{"formula": "clean Ru(0001)", "case": "surface Ru atom (bonded to 9 Ru, and to C and Cr of the adsorbate; level with the adsorbate-free surface's top heavy atom) beside reacted Cr(CO)6 (split into C4CrO4 (on Ru) and 2 × CO (on Ru)), 0.99 nm⁻² coverage", "xc": "r²SCAN ΔSCF on r²SCAN+rVV10 geometries", "remark": "its lab check passed, but had no case like this; other products may be lower", "Ru 3d5/2 BE (vs. EF, one-point calibration to experiment) [eV]": 279.85, "Ru 3d5/2 core-level shift with respect to the substrate line [eV]": -0.15, "initial-state contribution to the substrate-referenced ruthenium 3d5/2 binding-energy shift [eV]": -0.20, "ΔBE_final(Ru 3d5/2) vs. substrate peak [eV]": 0.05}
{"formula": "bare, unpassivated (110) RuAl", "case": "surface Ru atom (bonded to H, 6 Al and 4 Ru, and to Si of the adsorbate; 0.1 Å above the adsorbate-free surface's top heavy atom) beside reacted SiH2 (split into SiH (on Ru) and H (on Ru)), 1.00 nm⁻² coverage", "xc": "RPBE ΔSCF on r²SCAN+rVV10 geometries", "remark": "its lab check passed, but had no case like this; its calibration, in a metal, may not carry over; other products may be lower", "Ru 3d5/2 BE (vs. EF, one-point calibration to experiment) [eV]": 279.07}